1. bare (001) surface of C54-TiSi$_2$, surface Ti atom (bonded to H and 8 Si, and to C of the adsorbate; level with the adsorbate-free surface's top heavy atom) beside reacted Ta(NMe2)5 (split into C8H24N4Ta (on Si and Ti) and C2H6N (on Ti)), adsorption density 0.64 nm⁻²: RPBE ΔSCF on r²SCAN+rVV10 geometries (remark: its lab check passed, but had no case like this; the thin slab distorts; the surface is metastable, as it has a lower form; its calibration, in a metal, may not carry over; other products may be lower) Ti 2p3/2 binding energy (referenced to the Fermi level, calibrated to one measured line) 453.77 eV
2. clean TiN(100), surface Ti atom (bonded to 5 N, and to N of the adsorbate; 0.2 Å above the adsorbate-free surface's top heavy atom) beside intact adsorbed NH2, adsorption density 0.86 nm⁻²: PBEsol ΔSCF on r²SCAN+rVV10 geometries (remark: its lab check passed, but had no case like this; its calibration, in a metal, may not carry over) Ti 2p3/2 binding energy (referenced to the Fermi level, calibrated to one measured line) 455.28 eV